compound & space group & functional & formation enthalpy [eV per atom] \\
\hline
Ca$_2$SnSe$_4$ & Pbam & DFT (PBEsol) & -1.28 \\
RuRh$_2$Pt & P4/mmm & rev-vdW-DF2 & -0.04 \\
Mg$_2$Hg$_4$SeS$_5$ & Cm & hybrid DFT (HSE06) & -0.68 \\
Cs$_4$AuHCl$_2$ & P2/m & r2SCAN+D3(BJ)-ATM & -1.27 \\